Compound	Case	Functional	Remark	Result
6-cation-layer rutile (P42/mnm) TiO₂(110) slab in vacuum	2×1 cell, bare faces, 2 yttrium in place of titanium and 1 oxygen vacancy per 38 Å² cell, dopants in the first cation layer from the surface	r2SCAN+rVV10	not checked against measurements; includes a lasting rearrangement of the host; the k-mesh can miss a band edge	ionisation energy at the face closer to the dopants 7.00 eV; ionization energy at the surface far from the dopants 7.58 eV; E_vac − E_CBM at the surface near the dopants 4.73 eV; E_vac − E_CBM at the far surface 5.32 eV; calculated electronic band gap (counting any surface states) 2.3 eV
SiH₂I₂/Si-terminated CoSi₂(111) with an Co precoverage of 5.4 nm⁻²	1.12 nm² of surface per periodic cell	RPBE//rev-vdW-DF2	the same calculation in rev-vdW-DF2 missed its lab check on clean surfaces; an adsorbed state may be short-lived; it may split as it lands; it binds differently on the clean surface	adsorption energy difference from the bare surface (positive if weaker) -1.86 eV